Simulation summary

We ran r²SCAN+rVV10//rev-vdW-DF2 on adsorbed CH4 on the Al/Cu-terminated (001) facet of the η2 phase of CuAl (lattice parameters a > c > b) (remark: the same calculation in rev-vdW-DF2 missed its lab check on binding energies) and found that its adsorption free energy in the harmonic approximation at 200 °C and 10 Pa is 0.63 eV, its adsorption free energy in the harmonic approximation at 300 °C and 10 Pa is 0.77 eV and its adsorption free energy in the harmonic approximation at 400 °C and 10 Pa is 0.92 eV.